Computed values

The Si interstitial in monoclinic Al$_{7}$BN$_{8}$ (Cm) (ordered alloy) was studied in HSE06 (remark: the guest may have taken a host atom's site), where its distance from the Si atom to its nearest neighbour, N (charge +4) equals 1.74 Å.